When a neutral P-on-S antisite (site 2 of 3) in TiP2S6 (Fdd2) (36-atom cell, from the pure elements) is calculated with DFT (PBE) (remark: doubtful: it includes the strain energy of another functional's geometry), the E_form is 1.99 eV.